Calculated properties

PtVSe₄ (space group Cm, monoclinic) by r2SCAN+rVV10 → mean local plus induced spin moment per V atom 1 μ_B